Simulation summary

formula  symmetry  system  theory  remark  result
hexagonal Ti3Ir2NiGa3  P-62m  -  MACE-MPA-0 (machine-learned potential)  -  formation energy from the elements -0.74 eV/atom
rhombohedral KRhSe2  R3m  under biaxial strain of +3% in the (0001) plane, other dimensions fixed  DFT-HSE06  -  wavenumber of the lowest-lying optical phonon at the Brillouin zone centre (negative if imaginary) 86.42 cm^-1
tetragonal K2N3Br  P4/mbm  -  DFT-PBEsol  without LO-TO splitting  ω_max(Γ) 2189 cm^-1
tetragonal CoNi2Ga3  P4/mmm  -  LAK  -  density of states N(E) averaged over approximately EF ± 0.2 eV 0.432 states/eV per atom
orthorhombic Mg2ZrGeN4  Pmn21  -  DFT-r2SCAN  -  average electron effective mass 0.92 m_e
rhombohedral NaCO3  R-3c  -  TM  -  formation energy from the elements -1.35 eV/atom
cubic TiRuIrIn  F-43m  -  PET-OMAD-S (machine-learned potential)  -  formation energy from the elements -0.51 eV/atom
monoclinic La4S2TeSeH4  C2/m  under biaxial strain of +1.5% in the (010) plane, other dimensions fixed  DFT-HSE06  -  calculated band gap 2.80 eV
cubic PdAg  Fd-3m  -  rSCAN  doubtful  density of states N(E) averaged over approximately EF ± 0.2 eV 0.465 states/eV per atom
cubic VFe3  Pm-3m  ε_[111] = +0.5%, uniaxial  SCAN  doubtful  density of states N(E) averaged over approximately EF ± 0.2 eV 0.861 states/eV per atom; mean carrier speed at the Fermi energy 2.433 10⁵ m/s; degree of spin polarisation around EF -92.85 %; maximum spin magnetic moment on a single atom 2.315 μ_B; E(ε) − E(0) -1.315 meV atom⁻¹; uniaxial normal stress (compression negative) -3.801 GPa
tetragonal Nb2VC3  P4/mmm  -  DFT-HSE06  doubtful: it includes the strain energy of another functional's geometry  formation energy from the elements -0.57 eV/atom
orthorhombic Ti3Ru  Immm  -  DFT-PBEsol  -  wavenumber of the lowest-lying optical phonon at the Brillouin zone centre (negative if imaginary) 171.9 cm^-1